WC-type VN (P-6m2), at 9 GPa / GFN1-xTB (tight binding) / enthalpy referenced to the rock salt (B1) polymorph 95.04 meV atom⁻¹